[r2SCAN] W at the Σ9 (221)[1-10] symmetric tilt grain boundary in fcc Rh, substituting for Rh 3.6 Å from the boundary plane, one solute atom per 0.87 nm² (remark: this method missed its lab check): segregation energy ΔE_seg from a bulk Rh substitutional site (negative if bound) = -0.17 eV
[r2SCAN] Cu at the coincidence interface of Rh(111) with Ta-terminated WC-type TaN(0001), substituting on the most compressed Rh site, one solute atom per 1.00 nm², matched at 16:13 surface cells, rotated by 13.9°, TaN strained by 1.5% and 1.5% (remark: not checked against measurements; an idealized interface, with no sites tried inside the TaN): segregation energy ΔE_seg from a bulk Rh substitutional site (negative if bound) = -0.20 eV
[r2SCAN] P at the coincidence interface of Rh(111) with Al-terminated α-Al2O3(0001), substituting on the most open Rh site, one solute atom per 0.75 nm², matched at 3:1 surface cells, rotated by 30°, Al2O3 strained by -2.2% and -2.2% (remark: not checked against measurements; an idealized interface, with no sites tried inside the Al2O3; the cell's two interfaces act on each other across the thin layer; the host has moments that may be an artifact): segregation energy ΔE_seg from a bulk Rh substitutional site (negative if bound) = -0.17 eV
[r2SCAN] tungsten at the coincidence-lattice interface of rhodium (111) with the titanium-terminated (111) face of TiN, one impurity atom per 1.00 nm², near-coincidence match of 16:13 surface cells, in-plane rotation 13.9°, misfit accommodated by straining TiN -0.4% and -0.4% (remark: not checked against measurements; an idealized interface, with no sites tried inside the TiN): min E_seg vs. substitutional solute in bulk Rh (E_seg < 0: segregation favored) = 0.26 eV
[r2SCAN] Cl at the Rh/SiO2 coincidence phase boundary, (111) plane of Rh against the O-terminated (0001) plane of α-quartz SiO2, solute occupying the most open Rh site, one per 0.81 nm², surface cells matched 13:4, rotated by 13.9°, SiO2 strained -1.5% and -1.5% (remark: not checked against measurements; an idealized interface, with no sites tried inside the SiO2; a lower, rearranged form isn't counted): segregation energy ΔE_seg from a bulk Rh substitutional site (negative if bound) = -3.00 eV